Computed values

Compound & Space group & System & Theory & Remark & Result \\
\hline
Y$_{6}$RuI$_{10}$ & P$\bar{1}$, no. 2 & neutral ruthenium antisite on the iodine site (RuI) (site 2 of 5), pure-element reservoirs, 34-atom supercell & rMS-RPBEl & doubtful: it includes the strain energy of another functional's geometry & energy of formation 4.30 eV \\
Sr$_{2}$PbGe$_{2}$(100) slab & Cmmm, no. 65 & t$_{film}$ = 4.0 Å & rev-vdW-DF2 & doubtful: it includes the strain energy of another functional's geometry & E$_{surf}$ 0.81 J m-2 \\
Tb2O2Te & I4/mmm & (101) surface, 3.7 Å film & PBEsol & - & largest local spin magnetic moment μ$_{spin}$ 5.715 μ_B \\
MnAg3S4 & I-42m & (100) surface, 14.0 Å film & HSE06 & - & workfunction 6.12 eV \\